Calculated properties

Task: estimate the DFT (r2SCAN) result for RbCaZrF7 (Cmcm, #63).
Answer: net magnetic moment 0.00 μB/atom

Task: estimate the r2SCAN+rVV10 result for CsLiO (P2_1/m, #11).
Answer: net magnetic moment 0.00 μB/atom

Task: estimate the DFT (r2SCAN) result for NaBaTa2O6 (Fm-3m).
Answer: net magnetic moment 0.00 μB/atom

Q: What does r2SCAN+rVV10 give for Mn2O3 (C2/c, #15)?
A: The net magnetic moment is 0.40 μB/atom.

Task: estimate the r2SCAN+rVV10 result for CsIrO2 (R-3m).
Answer: net magnetic moment 0.00 μB/atom

Q: What does DFT (r2SCAN) give for Fr2SnAs2 (Ibam, #72)?
A: The net magnetic moment is 0.00 μB/atom.

Q: What does DFT (PBE) give for UZn3P3 (P6_3/mmc, #194)?
A: The net magnetic moment is 0.42 μB/atom.

Task: estimate the r2SCAN+rVV10 result for RbNaNi2F6 (R32).
Answer: net magnetic moment 0.00 μB/atom

Task: estimate the r2SCAN+rVV10 result for Ag2Pb2S3 (I2_13, #199).
Answer: net magnetic moment 0.00 μB/atom

Q: What does DFT (r2SCAN) give for Mn3FeSb4 (C2/m)?
A: The net magnetic moment is 1.72 μB/atom.

Task: estimate the r2SCAN+rVV10 result for Ag2BaSnSe4 (I222).
Answer: net magnetic moment 0.00 μB/atom

Q: What does DFT (r2SCAN) give for TaB4 (C2/m, #12)?
A: The net magnetic moment is 0.00 μB/atom.